clean Si(001)-2x1, Sb top layer, neutral Bi atom on Si's site, surface cell area 2.36 nm² | r²SCAN+rVV10 (remark: this method missed its lab check; includes a rearrangement of the surface) | energy of the atom in the second layer relative to the ninth layer -0.58 eV | E$_{seg}$(9→3), site below a dimer row, negative = favourable 0.22 eV | energy of the atom in the fourth layer under a dimer row relative to the ninth layer 0.17 eV
Br-terminated Si(001)-(2×1), neutral N atom on Si's site, surface cell area 2.36 nm² | HSE06-D3(BJ)//r²SCAN+rVV10 (remark: r2SCAN+rVV10 missed its lab check; includes a rearrangement of the surface; the dopant has lost some of that site's bonds) | energy of the atom in the second layer relative to the ninth layer -0.81 eV
clean Si(001)-2x1, Ge top layer, neutral S atom on Si's site, surface cell area 2.36 nm² | HSE06-D3(BJ)//r²SCAN+rVV10 (remark: r2SCAN+rVV10 missed its lab check; its electronic state is in doubt; may include the trapping of the dopant's carrier) | energy of the atom in the second layer relative to the ninth layer -1.90 eV | segregation energy from the ninth to the third atomic layer (between the dimer rows), negative if favourable -0.44 eV | E$_{seg}$(9→3), site below a dimer row, negative = favourable -1.32 eV | E$_{seg}$, 9th → 4th layer, between dimer rows (negative if favorable) -0.32 eV
clean diamond(001)-(2×1) surface, neutral P atom on C's site, surface cell area 1.01 nm² | RPBE//r²SCAN+rVV10 (remark: r2SCAN+rVV10 missed its lab check; a carrier lies partly on the slab's underside; a structure isn't fully relaxed; its electronic state is in doubt; the reference's carrier lies at the surface, so it depends on that one's depth) | energy of the atom in the second layer relative to the ninth layer -3.07 eV
clean Si(001)-2×1, with its top layer of As, neutral In atom on Si's site, 2.36 nm² cell | RPBE//r²SCAN+rVV10 (remark: r2SCAN+rVV10 missed its lab check) | energy of the atom in the second layer relative to the ninth layer -0.80 eV | segregation energy from the ninth to the third atomic layer (between the dimer rows), negative if favourable -0.57 eV | E$_{seg}$, 9th → 4th layer, between dimer rows (negative if favorable) -0.35 eV | energy of the atom in the fourth layer under a dimer row relative to the ninth layer 0.29 eV | segregation energy from layer 9 to layer 6, negative if favorable -0.04 eV
H-terminated C(001)-2×1 diamond, neutral S atom on C's site, surface cell area 1.01 nm² | rev-vdW-DF2//r²SCAN+rVV10 (remark: r2SCAN+rVV10 missed its lab check; a carrier lies partly on the slab's underside; its electronic state is in doubt; the dopant has lost some of that site's bonds) | energy of the atom in the second layer relative to the ninth layer -5.18 eV | E$_{seg}$(9→3), site below a dimer row, negative = favourable -1.51 eV